Computed values

Compound & Method & Result \\
\hline
GaAs/In0.375Al0.625As on GaAs(001) & HSE06 with spin–orbit coupling & conduction band offset of In0.375Al0.625As with respect to GaAs 0.204 eV; valence band offset of GaAs with respect to In0.375Al0.625As 0.207 eV; computed E_g(GaAs) 1.30 eV; computed E_g(In0.375Al0.625As) 1.72 eV \\
t-ZrO2 (101) covered by rhombohedral AgScO2 (11-20) & r2SCAN+rVV10 & ideal work of separation 1.34 J/m²; minimum distance across the interface d_min 2.00 Å; interfacial dipole -1.30 eV \\